First-principles data

Crystal, Case, Method, Remark, Result
CH3C(C)C(C)CH3 on the (0001) surface of ruthenium, -, rev-vdW-DF2, -, Bader charge on the adsorbate (net) -0.92 e; work function change upon adsorption at one adsorbate per 1.02 nm² -0.65 eV; ω_max of the adsorbate (harmonic) 3026 cm-1
H2O adsorbed on Mo(110) precovered with 15.2 O per nm², 1.12 nm² cell, rev-vdW-DF2, the surface itself rearranges, Bader charge on the adsorbate (net) 0.12 e; ΔΦ_ads -0.81 eV; ω_max of the adsorbate (harmonic) 3666 cm-1